First-principles data

We ran HSE06-D3(BJ)//r²SCAN+rVV10 on the reaction O-H* + O-SiH2Cl* → (O)2SiH2* + HCl (later ligand exchange; following O-H* + SiH2Cl2 → O-SiH2Cl* + HCl; the grafted Si is bonded to one O of the surface) on amorphous InGaZnO₄ with 6.9 OH/nm² (slab model with a 1.16 nm² lateral cell) (remark: not checked against measurements; may be largely strain; one patch of a glass that a learned potential made) and found that its net reaction energy to the desorbed, separated products is 0.55 eV, its ΔEr to the adsorbed product state, prior to desorption is 0.09 eV and its desorption energy of the volatile product is 0.45 eV.
When the band of the rock of SiH2 bonded to Cl and Si (mixed with the motion of the slab's own bonds; one mode per cell) at the reacting site after the step SiH2Cl2(g) → SiH2Cl* + Cl* (at the two atoms of one dimer (bare Si and bare Si)) on otherwise H-passivated Si(001)-(2×1) surface (computational cell 2.4 nm² in area) is calculated with DFT-PBEsol (remark: not checked against measurements; the product may have lower forms; rough, from few k-points), the in-plane IR intensity per cell (x + y) is 4.9 km/mol.
We ran r²SCAN with HSE06 band edges on interstitial P in zinc-blende AlAs [F-43m] (remark: a lower state may be missing; the guest may have taken a host atom's site; a further charge may be stable) and found that its highest stable charge state is 1 e.
When a free-standing (112) slab of tetragonal (P42/nmc) ZrO₂ with 5 cation layers (3.6 x 3.6 x 5.2 Å reference cell for hkl, uncovered surfaces, symmetry kept fixed) is calculated with r²SCAN+rVV10 (remark: the same calculation in HSE06 missed its lab check; keeps its phase only while its symmetry is held; the k-mesh can miss a band edge), the bulk-referenced ionization potential (average of the two surfaces) is 6.54 eV.